Calculated properties

Q: What does r2SCAN give for Pt7SrBa2B2 (R-3m)?
A: The L* value is 76, the CIELAB a* is 3, the color parameter b* is 4 and the chroma (C*ab) is 5.

Q: What does r2SCAN give for LaAg2Zn (Cmcm)?
A: The L* value is 84, the CIELAB a* is -2, the color parameter b* is 7 and the chroma (C*ab) is 8.

Task: estimate the r2SCAN result for PtLa2Ge2 (C2/m).
Answer: bare plasma frequency ωpl 1.89 eV, vF,rms 3.08 ×10⁵ m/s, bulk resistivity × electron mean free path 47.7 ×10⁻¹⁶ Ω m², smallest intraband plasma frequency 1.19 eV, maximum plasma frequency 2.28 eV and ρ0λ along the best axis 36.2 ×10⁻¹⁶ Ω m²

Q: What does r2SCAN give for Au2YLa (Amm2)?
A: The average Bader volume of La is 22.4 Å^3, the average Bader volume of Y is 17.1 Å^3 and the average Bader volume of Au is 31.8 Å^3.

Q: What does r2SCAN give for In2Pd8S (P4/mmm)?
A: The D(EF) is 0.31 per eV per atom.

Task: estimate the r2SCAN result for PtRhNiW (I-4m2).
Answer: D(EF) with spin-orbit interaction 0.54 per eV per atom and cohesive energy per atom with spin-orbit coupling (SOC) 5.89 eV per atom

Task: estimate the r2SCAN+rVV10 shifted to the HSE06 gap result for Rb3LaDy2Te6 (C2/m) (remark: 4f levels left out).
Answer: calculated offset of the absorption onset above the band gap 0.74 eV, direct absorption onset at α = 10 μm⁻¹ 2.93 eV, α_dir(589 nm) 0.00 per μm and ideal solar cell efficiency η (thickness L = 0.5 μm, direct absorption) 5.2 %

Task: estimate the r2SCAN result for Ca3MgGa (Pm-3m).
Answer: ε″ (interband, 3 eV) 7.0 and ε″ (interband, 5 eV) 3.2

Q: What does r2SCAN+rVV10 give for TeSe2 (P21/c)?
A: The average Te Bader charge is 0.38 e and the average Se Bader charge is -0.19 e.

Task: estimate the r2SCAN result for Ru4V3Ta (R-3m).
Answer: net spin moment μS from a spin-orbit calculation 3.23 μB per formula unit

Task: estimate the r2SCAN result for FeMn5Nb6 (Immm) (remark: metallic, and in good metals electrons carry most of the heat).
Answer: bulk/shear modulus ratio 2.34, longitudinal acoustic velocity 6.38 km s⁻¹, transverse speed of sound 3.33 km s⁻¹, average sound speed v_avg 3.72 km s⁻¹, TD 457 K and minimum lattice contribution to the thermal conductivity 1.2 W/(m K)

Q: What does r2SCAN give for Al8Pd4Sr (I4/mmm)?
A: The unscreened plasma energy of the conduction electrons is 4.50 eV, the unscreened plasma energy (minimum over polarisation directions) is 3.91 eV, the lowest plasmon energy is 15.09 eV, the plasmonic FOM (−Re ε/Im ε) at 633 nm is 0.07, the solar-weighted absorptance of an optically thick sample is 39 % and the visible light transmission (VLT) through a 10 nm film is 26 %.

Q: What does r2SCAN shifted to the HSE06 gap give for KBaCoH6 (F-43m)?
A: The direct absorption onset at α = 10 μm⁻¹ is 5.86 eV, the α_dir(589 nm) is 0.00 per μm and the ideal solar cell efficiency η (thickness L = 0.5 μm, direct absorption) is 0.0 %.

Q: What does r2SCAN give for Al3Ni12Hf (P4/mmm)?
A: The volume per atom is 11.4 A^3/atom.

Measurements on Ga2CaO4 (phase not stated) find a refractive index of 1.751 (at 589 nm, least principal value).
Task: estimate the r2SCAN shifted to the HSE06 gap result for Ga2CaO4 (Ama2).
Answer: static refractive index n(0) 1.74, ε∞ 3.04, refractive index n (λ = 589 nm) 1.77, birefringence Δn at long wavelengths 0.043, birefringence Δn at 589 nm 0.044 and Abbe number 40

Task: estimate the r2SCAN+rVV10 result for C12H10O2S2 (P21/c).
Answer: electric field gradient (EFG) Vzz at oxygen nuclei -17.4 ×10²¹ V/m², ηQ(O) 0.19, absolute value of the nuclear quadrupole coupling constant of oxygen 10.8 MHz, highest pure quadrupole resonance frequency of oxygen 3.21 MHz, electric field gradient (EFG) Vzz at sulfur nuclei 15.3 ×10²¹ V/m² and ηQ(S) 0.34